At the PBEsol on HSE06 geometries level, the complex formed by tellurium incorporated on the arsenic sublattice and a gallium-site vacancy in gallium monoarsenide (GaAs) (charge 0, spin 1, about C3v symmetry, nucleus: Te with 3 Ga at 2.64 Å, part of the defect, 3.68 Å from the atom with the most spin) (remark: the ground state is unsure; probably depends on the cell's size; rough, as it's sensitive to the k-mesh; the isotropic part lacks core polarization; in a test radical the isotropic part was over 25% off the all-electron value) shows an isotropic ¹²⁵Te hyperfine coupling a of 19.7 MHz and an anisotropic ¹²⁵Te hyperfine constant b (A∥ = a + 2b) of 5.28 MHz.